| compound | space group | system | theory | remark | result | measured |
|---|---|---|---|---|---|---|
| NbRh$_2$Al$_3$ | - | (110) thin film, ~8 Å thick, indexed on the ordered crystal's axes | AM05 | - | work function Φ 4.28 eV | - |
| MgRh2Ni | I-4m2 | (100) surface, 3.7 Å film | r2SCAN+rVV10 | - | computed bandgap 0.00 eV | - |
| LaZnPO(100) slab | P4/nmm | 12.0 Å thin film | DFT-HSE06 | - | VBM depth below vacuum 4.16 eV | - |
| ordered BaTe$_{0.75}$Se$_{0.25}$ | Im$\bar{3}$m | - | DFT-r2SCAN | - | mean atomic volume 36.6 A^3/atom | - |
| Ag$_4$CuIn | P4/mmm | - | optPBE-vdW | doubtful | density of states N(E) averaged over approximately E$_F$ ± 0.4 eV 0.312 states/eV per atom | - |
| ordered In$_{0.5}$Ga$_{0.5}$Te | - | neutral antisite tellurium on the gallium sublattice (Te$_{Ga}$) in a sheet, 36 atoms per supercell | DFT-r2SCAN | doubtful | work function Φ 4.72 eV | - |
| Sc$_3$AgAl$_3$Ge$_2$ | P31m | neutral antisite aluminum on the scandium sublattice (Al$_{Sc}$), 27 atoms per supercell | DFT-HSE06 | - | density of states N(E) averaged over approximately E$_F$ ± 0.4 eV 0.374 states/eV per atom | - |
| ZrPd2Au | I4/mmm | - | EAM (force field) | - | mean atomic volume 17.8 A^3/atom | - |
| NbPdSi | Pnma | Co substituting for Pd, 1 in 8 | PET-OMat-S (machine-learned potential) | - | substitutional energy 0.15 eV | - |
| LiO | P-6m2 | (11-20) surface, 9.3 Å film | DFT-PBEsol | - | surface energy per unit area 0.96 J/m2 | - |
| TaNbMoRh | F$\bar{4}$3m | - | AM05 | - | density of states N(E) averaged over approximately E$_F$ ± 0.4 eV 0.907 states/eV per atom | - |
| LaVO$_3$ | - | (100) thin film, ~8 Å thick, outermost O replaced by Se | DFT-r2SCAN | - | VBM depth below vacuum 5.70 eV | - |
| ordered In$_{0.875}$Al$_{0.125}$P | Fmm2 | - | DFT (LDA) | - | E$_f$ -0.27 eV atom⁻¹ | - |
| InP(001) slab | P4$_2$/mnm | 18.7 Å thin film | DFT-r2SCAN | - | computed bandgap 1.12 eV | InP (phase not stated): band gap = 1.35 eV (p-type layer) |
| CuFeSb | P4/nmm | - | DFT-HSE06 | - | computed bandgap 0.00 eV | - |
| KVS$_2$O$_8$ | R$\bar{3}$ | fluorine-on-oxygen substitution (F$_{O}$) (4-fold site), 1 in every 32 substituted | LC-ωPBE | doubtful | computed largest E$_g$ near the Fermi energy 4.370 eV | - |
| CaZnGa$_3$ | - | (100) thin film, ~8 Å thick, outermost Ca replaced by Mg | DFT-PBEsol | - | computed bandgap 0.00 eV | - |
| HgZn$_5$S$_6$ | P3m1 | phosphorus-on-sulfur substitution (P$_{S}$) (site 5 of 6), 1 in every 24 substituted | r2SCAN+D3(BJ)-ATM | doubtful: the moment doesn't fit the electron count, so bands are partly filled on this k-mesh | total spin magnetic moment of the cell 0.556 μ_B; maximum spin magnetic moment on a single atom 0.131 μ_B | - |
| WAlO$_4$(110) slab | C2/m | 4.8 Å thin film | DFT-HSE06 | - | VBM depth below vacuum 5.66 eV | - |
| SrTaIr(100) slab | P4/nmm | 6.8 Å thin film | DFT-PBEsol | - | computed bandgap 0.00 eV | - |
| RbIF(101) slab | I4/mmm | 8.1 Å thin film | DFT-r2SCAN | - | electron affinity χ 2.62 eV | - |
| TaNbWMo | P4mm | - | DFT-PBEsol | - | bulk modulus B$_0$ 248 GPa | - |
| MoRu$_3$Al$_2$(110) slab | P4/mmm | 4.2 Å thin film | DFT-PBEsol | - | work function Φ 4.85 eV | - |
| Si5Ge4Sn | C2 | - | DFT-PBEsol | - | bulk modulus B$_0$ 77 GPa | - |